Calculated properties

LDA run on Ti-Mn-Fe-Pt compound Ti2MnFePt4 in Cmmm, orthorhombic (remark: doubtful: it includes the strain energy of another functional's geometry) finished: energy of mixing from TiFePt2 and TiMnPt2 in the I4/mmm structure = 0.269 meV/atom